DFT results

OH-terminated amorphous InGaZnO4 (6.9 OH/nm²), reaction O-H* + O-AlEt2* → (O)2AlEt* + C2H6 (later ligand exchange; following O-H* + AlEt3 → O-AlEt2* + C2H6; the grafted Al is bonded to one O and one OH of the surface), 1.16 nm² supercell / r2SCAN+rVV10 (remark: this method missed its lab check on barriers; one patch of a glass that a learned potential made; other bonds change too; the path ends above the lowest product, and the step's own rise may be far lower; the products lie above the transition state; the saddle covers only part of the step) / overall barrier height, largest energy difference between any state and a later, higher one, counting desorption 1.18 eV
F penetration into W(100), 1.2 F atoms per nm², from the lowest-energy adsorption site to the lowest-energy subsurface site at depth ≤ 2.15 Å / BEEF-vdW on rescaled rev-vdW-DF2 geometries (remark: not checked against measurements) / overall electronic energy barrier (w/o ZPVE) 7.10 eV
MgF2(110), ligand transfer F* + Ga(CH3)3 → CH3* + GaF(CH3)2, which hands CH3 to a top Mg atom (originally bonded to 5 F), 1.58 nm² supercell / ωB97M-V//r2SCAN+rVV10 (remark: r2SCAN+rVV10 missed its lab check on barriers; a higher saddle may lie on the way; a lower path may exist; no saddle was found; the ligand ends on another atom) / maximum energy climb along the path through desorption, from any state to a later one 2.64 eV
inward oxygen diffusion at NiAl(100) (Al-terminated), weakest-bound atom of a 10.6 atoms/nm² O adlayer (7 per supercell), from its preferred adsorption site to its preferred subsurface site in the top 2.15 Å, others still adsorbed / RPBE on rescaled rev-vdW-DF2 geometries (remark: not checked against measurements; the layer reconstructs the surface, and other reconstructions may be lower; metastable, as a structure with a displaced host atom lies lower; a whole plane shifted sideways, so it may depend on the slab's size; the saddle leads to a state with a displaced host atom) / overall electronic energy barrier (w/o ZPVE) 1.53 eV
outdiffusion of atomic hydrogen at the silicon/titanium-terminated TiSi(210) surface, axes b < c < a, 1.0 H atoms/nm², from its most stable site up to 2.15 Å deep to that on the surface / r2SCAN+rVV10 on rescaled rev-vdW-DF2 geometries (remark: not checked against measurements) / overall electronic energy barrier (w/o ZPVE) 0.44 eV
TiN(111), with a full layer of NH in the places of the next N, reaction N-H* + WF6 → N-WF5* + HF (first ligand exchange), 0.93 nm² supercell / rev-vdW-DF2//r2SCAN+rVV10 (remark: r2SCAN+rVV10 missed its lab check on barriers; a higher saddle may lie on the way; a lower path may exist; the path ends above the lowest product, and the step's own rise may be far lower) / overall barrier height, largest energy difference between any state and a later, higher one, counting desorption 1.98 eV
outward diffusion of N at the Al/Ru-terminated RuAl(110) surface, 1.3 N atoms/nm², from its most stable site up to 2.15 Å deep to that on the surface / r2SCAN+rVV10 on rescaled rev-vdW-DF2 geometries (remark: not checked against measurements; the slab may have a lower magnetic state) / overall electronic energy barrier (w/o ZPVE) 0.34 eV
fluorinated In2O3(111) surface of the bixbyite phase at a F coverage of 3.4 nm⁻², ligand transfer F* + SiCl2(CH3)2 → Cl* + SiFCl(CH3)2, which hands Cl to a top In atom (originally bonded to 3 O and 3 F), 1.78 nm² supercell / ωB97M-V//r2SCAN+rVV10 (remark: r2SCAN+rVV10 missed its lab check on barriers; a more strongly bound state lies off this path; the reagent may bind far more strongly at the surface's O) / maximum energy climb along the path through desorption, from any state to a later one 0.76 eV